DFT results

- amorphous SiO2 presenting 1.4 free OH per nm², ligand transfer O* + BF3 → O-BF2* + F*, which hands F to a top Si atom (originally bonded to 4 O), 1.45 nm² slab cell: r2SCAN+rVV10 (remark: one patch of a glass that a learned potential made; the site is in a strained three-membered ring; the surface is metastable, as it has a lower form) Bader charge of the reacting Si atom at the transition state 3.33 e, Bader charge of the reacting O atom at the transition state -1.67 e, Bader charge of the reacting B atom at the transition state 2.51 e, Bader charge of the reacting F atom at the transition state -0.86 e
- bilayer of WSSe (Se-W-S from the bottom) on WSSe (S-W-Se from the bottom) in AbA AbA stacking, -4% in-plane biaxial strain, sites labeled bottom to top, uppercase for anions and lowercase for cations: optB86b-vdW (remark: not checked against measurements; sensitive to the choice of valence shells) energy relative to AbA BcB stacking 54.82 meV per unit cell, interlayer spacing between the facing atomic planes 3.797 Å
- intermediate in the aqueous cleavage of the Si-O bond of Si(OH)-O at a corner of the cube Si8O12, whose other corners bear H (a cluster model of SiO2) by F⁻, 3 further explicit waters, etchant at 1 mol/L, associative path; at this point: adduct: ωB97M-V/SMD//B3LYP-D4 Si-F Wiberg bond order (new bond) 0.47
- (Be, Ti)-codoped w-AlN with Be on 25% and Ti on 25% of cation sites, no applied stress, one quasirandom Al24Be12Ti12N48 supercell, single-domain homogeneous reversal by way of the h-BN-type structure: DFT (LDA) (remark: the same calculation in r2SCAN+rVV10 missed its lab check; real films switch at far lower fields) intrinsic coercive field from the path's steepest slope (forward) 8.4 MV/cm, intrinsic coercive field from the path's steepest slope (backward) 6.7 MV/cm